First-principles data

At the RPBE ΔSCF on r2SCAN+rVV10 geometries level, a surface Ni atom (bonded to 4 Si, and to C and Al of the adsorbate; 0.3 Å above the adsorbate-free surface's top heavy atom) beside intact adsorbed AlMe2(OiPr) on clean (010)-oriented NiSi surface (Pnma convention, b shorter than a and c) (coverage 0.44 per nm²) (remark: its lab check passed, but had no case like this; the thin slab distorts; the surface is metastable, as it has a lower form; at best metastable, as a reacted form is lower) shows a Ni 2p3/2 relative binding energy (substrate line set to zero) of -0.81 eV.